DFT results

IGZO (#160), point defect Ag_i by r²SCAN with HSE06 band edges (remark: a lower state may be missing; such peaks were too low in GaN) => PL peak position for radiative electron capture by the +2 charge state 1.31 eV
amorphous SiO2 film surface with an areal OH density of 4.1/nm², bis(ethylcyclopentadienyl)ruthenium adsorbed on a full inhibitor layer of pivalic acid (bound by tBuCOOH + OH* → C5H9O2* + H2O; 2.8 per nm²), less one molecule per cell,, slab cell with a surface area of 1.45 nm² by ωB97M-V//r²SCAN+rVV10 (remark: not checked against measurements; one patch of a glass that a learned potential made; the slab has a lower form) => adsorption energy for molecular (undissociated) adsorption, negative if favorable -1.08 eV